DFT results

Q: What does rev-vdW-DF2 give for an ordered monolayer of the thiol C12H10S (R-SH → RS* + ½ H2, R = biphenyl-4-yl) on clean Al(111) (grafting density 4.84 molecules/nm², 2 per simulation cell) (remark: this kind of calculation missed its lab check; such tilts were far too large)?
A: The mean chain tilt from the substrate normal is 21.5 deg.

Task: estimate the rev-vdW-DF2 result for an ordered monolayer of the carboxylic acid C11H5F17O2 (R-COOH → RCOO* + ½ H2, R = 1H,1H,2H,2H-perfluorodecyl) on bare (100)-oriented ZrN surface (grafting density 2.73 molecules/nm², 2 per simulation cell) (remark: this kind of calculation missed its lab check; such tilts were far too large).
Answer: mean chain tilt from the substrate normal 44.5 deg

Task: estimate the rev-vdW-DF2 result for an ordered monolayer of the alcohol C10H5F17O (R-OH → RO* + H*, R = 1H,1H,2H,2H-perfluorodecyl, H* on a surface anion) on bare tetragonal SrTiO3(001), SrO-ended (grafting density 2.2 molecules/nm², 2 per simulation cell) (remark: this kind of calculation missed its lab check; such tilts were far too large).
Answer: mean chain tilt from the substrate normal 55.5 deg

Task: estimate the rev-vdW-DF2 result for an ordered monolayer of the carboxylic acid C8H8O2 (R-COOH → RCOO* + H*, R = benzyl, H* on a surface anion) on bare α-Al2O3(0001) (5.11 molecules per nm², 2 per cell) (remark: this kind of calculation missed its lab check; such tilts were far too large; includes a rearrangement of the surface).
Answer: mean chain tilt from the substrate normal 22.5 deg

Q: What does rev-vdW-DF2 give for an ordered monolayer of the phosphonic acid C6H7O3P (R-PO(OH)2 → RPO3H* + ½ H2, R = phenyl) on clean Ag(111) (grafting density 3.97 molecules/nm², 2 per simulation cell) (remark: this kind of calculation missed its lab check; such tilts were far too large)?
A: The mean chain tilt from the substrate normal is 30 deg.

Q: What does rev-vdW-DF2 give for an ordered monolayer of the sulfonic acid C10H5F17O3S (R-SO3H → RSO3* + ½ H2, R = 1H,1H,2H,2H-perfluorodecyl) on bare (100)-oriented TiN surface (grafting density 3.74 molecules/nm², 2 per simulation cell) (remark: this kind of calculation missed its lab check; such tilts were far too large)?
A: The mean chain tilt from the substrate normal is 19 deg.

Q: What does rev-vdW-DF2 give for an ordered monolayer of the phosphonic acid C12H27O3P (R-PO(OH)2 → RPO3H* + ½ H2, R = dodecyl) on bare Nb(110) (3.72 molecules per nm², 2 per cell) (remark: this kind of calculation missed its lab check; such tilts were far too large)?
A: The mean chain tilt from the substrate normal is 49 deg.

Task: estimate the rev-vdW-DF2 result for an ordered monolayer of the sulfonic acid C18H38O3S (R-SO3H → RSO3* + H*, R = octadecyl, H* on a surface anion) on bare (10-10)-oriented GaN surface (grafting density 4.06 molecules/nm², 2 per simulation cell) (remark: this kind of calculation missed its lab check; such tilts were far too large).
Answer: mean chain tilt from the substrate normal 45.5 deg

Task: estimate the rev-vdW-DF2 result for an ordered monolayer of the thiol C12H10S (R-SH → RS* + ½ H2, R = biphenyl-4-yl) on bare (110)-oriented RuAl surface (grafting density 3.19 molecules/nm², 2 per simulation cell) (remark: this kind of calculation missed its lab check; r2SCAN+rVV10's magnetism here may be an artefact; such tilts were far too large; a ring has leant over, and binds through its carbons).
Answer: mean chain tilt from the substrate normal 47.5 deg

Task: estimate the rev-vdW-DF2 result for an ordered monolayer of the phosphonic acid C11H23O3P (R-PO(OH)2 → RPO3H* + H*, R = undec-10-enyl, H* on a surface anion) on bare rutile TiO2(110) (3.49 molecules per nm², 2 per cell) (remark: this kind of calculation missed its lab check; sensitive to the slab's thickness; such tilts were far too large; protons moved, so the layer isn't quite the equation's product).
Answer: mean chain tilt from the substrate normal 52 deg

Q: What does rev-vdW-DF2 give for an ordered monolayer of the thiol C12H23F3S (R-SH → RS* + H*, R = 12,12,12-trifluorododecyl, H* on a surface anion) on bare (10-10)-oriented AlN surface (grafting density 2.59 molecules/nm², 2 per simulation cell) (remark: this kind of calculation missed its lab check; such tilts were far too large)?
A: The mean chain tilt from the substrate normal is 61.5 deg.

Task: estimate the rev-vdW-DF2 result for an ordered monolayer of the thiol C10H5F17S (R-SH → RS* + ½ H2, R = 1H,1H,2H,2H-perfluorodecyl) on bare CoSi2(111), ending in a Si-Co-Si trilayer (3.28 molecules per nm², 2 per cell) (remark: this kind of calculation missed its lab check; such tilts were far too large).
Answer: mean chain tilt from the substrate normal 34 deg

Task: estimate the rev-vdW-DF2 result for an ordered monolayer of C6H6O (R-OH → RO* + ½ H2, R = phenyl) on clean W(110) (grafting density 4.72 molecules/nm², 2 per simulation cell) (remark: this kind of calculation missed its lab check; such tilts were far too large; a ring has leant over, and binds through its carbons).
Answer: mean chain tilt from the substrate normal 48.5 deg

Task: estimate the rev-vdW-DF2 result for an ordered monolayer of the sulfonic acid C4H10O3S (R-SO3H → RSO3* + H*, R = butyl, H* on a surface anion) on bare rutile SnO2(110) (4.66 molecules per nm², 2 per cell) (remark: this kind of calculation missed its lab check; sensitive to the slab's thickness; such tilts were far too large; not every molecule is bonded to the surface).
Answer: mean chain tilt from the substrate normal 25 deg

Task: estimate the rev-vdW-DF2 result for an ordered monolayer of the carboxylic acid C8H8O2 (R-COOH → RCOO* + ½ H2, R = benzyl) on bare NiAl(110) (3.46 molecules per nm², 2 per cell) (remark: this kind of calculation missed its lab check; such tilts were far too large).
Answer: mean chain tilt from the substrate normal 66 deg

Q: What does rev-vdW-DF2 give for an ordered monolayer of the carboxylic acid C19H38O2 (R-COOH → RCOO* + ½ H2, R = octadecyl) on bare WC(0001), ending in W (grafting density 5.47 molecules/nm², 2 per simulation cell) (remark: this kind of calculation missed its lab check; such tilts were far too large; a carboxylate has bent over, and binds through its carbon too)?
A: The mean chain tilt from the substrate normal is 27.5 deg.